Calculated properties

| formula | symmetry | case | theory | remark | density of states within about 0.4 eV of the Fermi level [states/eV per atom] |
|---|---|---|---|---|---|
| Nb14VSn | P4/mmm, tetragonal | neutral niobium-site vacancy (site 2 of 5), 32-atom supercell | HISS | - | 0.795 |
| Ca2Ag4Zn3Al | C222, orthorhombic | cadmium at the zinc position (8-fold site), 1-in-9 replacement | r2SCAN | doubtful | 0.397 |